First-principles data

crystal, system, method, remark, result
HF-assisted hydrolysis of the Si–N bond in the silicon nitride cluster model SiF₃-N(SiH₃)₂ in aqueous solution, "associative attack at 1 molar etchant, with 3 more water molecules included explicitly", ωB97M-V/SMD//B3LYP-D4, this method missed its lab check, "ΔE_elec(separated reactants → TS4, H transfer) -97.5 kJ/mol; ΔEel for separated reactants → Int4 (adduct) -102.1 kJ/mol; electronic energy of the fifth transition state relative to the separated reactants (Si-F breaks and 2 H transfers) -35.7 kJ/mol; Eel(INT5, adduct) − Eel(separated reactants) -51.7 kJ/mol; electronic energy of the sixth transition state relative to the separated reactants (Si-N breaks) -44.1 kJ/mol; electronic energy of the exit-channel complex relative to the separated-reactant asymptote -77.3 kJ/mol"
the aqueous cleavage of the Nb-O bond of NbO(OH)2-ONbO(OH)2 (a cluster model of Nb2O5) by H2O2 (keeping its O-O bond), "3 further explicit waters, etchant at 1 mol/L, a path on which the metal first binds the new group", ωB97M-V/SMD//B3LYP-D4, "this method missed its lab check; no saddle was found, so a constrained structure stands in for it; includes the metal's uptake of water; the metal may hold too few waters; forms with a further bridge, which can be much lower, were left out", electronic energy of the fourth transition state (Nb–O bond breaking) with respect to the isolated reactants -76.7 kJ/mol
aqueous-phase reaction of HF₂⁻ with SiH₂F-SiH₃ (Si cluster model) that breaks the Si-Si bond, "associative attack at 1 molar etchant, with 3 more water molecules included explicitly", ωB97M-V/SMD//B3LYP-D4, this method missed its lab check, electronic energy of the fourth transition state relative to the separated reactants (2 H transfers) -13.4 kJ/mol; electronic energy of the exit-channel complex relative to the separated-reactant asymptote -177.6 kJ/mol
the aqueous cleavage of the Si-O bond of SiF3-OAs(OH)2 (a cluster model of arsenic-doped oxide) by H3PO4, "3 further explicit waters, etchant at 1 mol/L, associative path", ωB97M-V/SMD//B3LYP-D4, this method missed its lab check, electronic energy of the fourth transition state (Si–O bond breaking) with respect to the isolated reactants -32.5 kJ/mol; electronic energy of the exit-channel complex relative to the separated-reactant asymptote -44.2 kJ/mol
aqueous cleavage of the Si-N bond of SiF3-NHSiH3 (a cluster model of silicon nitride) by water (helped by NH4⁺), "associative attack at 1 molar etchant, with 3 more water molecules included explicitly", ωB97M-V/SMD//B3LYP-D4, "this method missed its lab check; no saddle was found, so a constrained structure stands in for it", electronic energy of the fourth transition state (Si–N bond breaking) with respect to the isolated reactants -50.6 kJ/mol
cleavage of the Ge–O bond by HF in water for the GeF₃-OSiH₃ cluster model of oxidized SiGe, "associative attack at 1 molar etchant, with 3 more water molecules included explicitly", ωB97M-V/SMD//B3LYP-D4, this method missed its lab check, "ΔE_elec(separated reactants → TS4, H transfer) -97.5 kJ/mol; ΔEel for separated reactants → Int4 (adduct) -98.6 kJ/mol; relative electronic energy of the Ge–O bond-breaking transition state TS5 (separated reactants as zero) -71.2 kJ/mol; electronic energy of the exit-channel complex relative to the separated-reactant asymptote -119.6 kJ/mol"